{"compound": "Hf2Al3", "space_group": "Fdd2", "method": "hybrid DFT (HSE06)", "remark": "doubtful: it includes the strain energy of another functional's geometry", "ΔHf [eV/atom]": -0.5}
{"compound": "LaScPd2Ga2", "space_group": "P-3m1", "method": "PET-OMAD-S (machine-learned potential)", "ΔHf [eV/atom]": -0.9}
{"compound": "LaAuCuGa₂", "space_group": "P4/nmm, No. 129", "method": "DFT (r2SCAN)", "remark": "doubtful: it includes the strain energy of another functional's geometry", "ΔHf [eV/atom]": -0.6}
{"compound": "Sn₂MoWO₈", "space_group": "Pmm2, No. 25", "system": "2 + 2 superlattice", "method": "DFT (r2SCAN)", "remark": "doubtful: the cells may be in different spin or electronic states, so their differences needn't come from the stated change", "ΔHf [eV/atom]": -1.8}
{"compound": "GeSSe", "space_group": "C2/m, No. 12", "method": "rev-vdW-DF2", "ΔHf [eV/atom]": -0.3}
{"compound": "SnGeSi₂C₂", "space_group": "I4̄m2, No. 119", "system": "1 + 1 superlattice", "method": "LAK", "remark": "doubtful: it includes the strain energy of another functional's geometry", "ΔHf [eV/atom]": 0.6}
{"compound": "LaPdGaN", "space_group": "P4/nmm, No. 129", "method": "DFT-PBEsol", "ΔHf [eV/atom]": -1.0}
{"compound": "HfCoB₃", "space_group": "Cmcm, No. 63", "method": "hybrid DFT (HSE06)", "remark": "doubtful: it includes the strain energy of another functional's geometry", "ΔHf [eV/atom]": -0.6}
{"compound": "ScNiAl₂", "space_group": "Cmcm, No. 63", "method": "MS0", "remark": "doubtful: it includes the strain energy of another functional's geometry", "ΔHf [eV/atom]": -0.7}
{"compound": "Mn₄FeCoNi₂", "space_group": "Pmmm, No. 47", "system": "1 + 1 superlattice", "method": "DFT (r2SCAN)", "remark": "doubtful: it includes the strain energy of another functional's geometry", "ΔHf [eV/atom]": 0.3}
{"compound": "TaNb₃Co₂Ni₂", "space_group": "I4mm, No. 107", "system": "1 + 1 superlattice", "method": "SevenNet-l3i5 (machine-learned potential)", "ΔHf [eV/atom]": -0.2}
{"compound": "USTe", "space_group": "P4/nmm", "method": "DFT (r2SCAN)", "ΔHf [eV/atom]": -1.4}
{"compound": "AuO", "space_group": "C2/m, No. 12", "method": "RPA@r2SCAN", "ΔHf [eV/atom]": 0.0}
{"compound": "Nb₄Cr₂IrRh", "space_group": "P4/mmm, No. 123", "system": "1 + 1 superlattice", "method": "r2SCAN-L", "remark": "doubtful: it includes the strain energy of another functional's geometry", "ΔHf [eV/atom]": -0.2}
{"compound": "Fe₂Co₂PtNi", "space_group": "P6mm, No. 183", "system": "1 + 1 superlattice", "method": "r2SCAN-L", "remark": "doubtful: it includes the strain energy of another functional's geometry", "ΔHf [eV/atom]": 0.0}
{"compound": "PtPdSi", "space_group": "P4/nmm, No. 129", "method": "DFT-PBEsol", "ΔHf [eV/atom]": -0.7}
{"compound": "OsRuAl₄", "space_group": "Pmc2₁, No. 26", "system": "1 + 1 superlattice", "method": "PET-MAD-S 1.6 (machine-learned potential)", "ΔHf [eV/atom]": -0.6}
{"compound": "Ba₂Co₃Rh₃Pb₄", "space_group": "P6/mmm, No. 191", "system": "2 + 2 superlattice", "method": "DFT-PBEsol", "ΔHf [eV/atom]": 0.1}
{"compound": "MgYCuAs₂", "space_group": "P3m1, No. 156", "method": "DFT (r2SCAN)", "ΔHf [eV/atom]": -1.0}
{"compound": "LaAuInGa₂", "space_group": "Imm2, No. 44", "method": "DFT-PBEsol", "ΔHf [eV/atom]": -0.6}
{"compound": "Hg₅ZnS₂Te₄", "space_group": "P3m1, No. 156", "method": "SevenNet-0 (machine-learned potential)", "ΔHf [eV/atom]": -0.2}
{"compound": "Si₂Ge₂N₄SO", "space_group": "Cm, No. 8", "system": "2 + 2 superlattice", "method": "DFT (r2SCAN)", "ΔHf [eV/atom]": -1.0}
{"compound": "MgCdSe₂", "space_group": "I4̄2d, No. 122", "method": "rSCAN", "ΔHf [eV/atom]": -1.1}
{"compound": "CaSn₂Se₃", "space_group": "P3̄m1, No. 164", "method": "DFT-PBEsol", "ΔHf [eV/atom]": -0.9}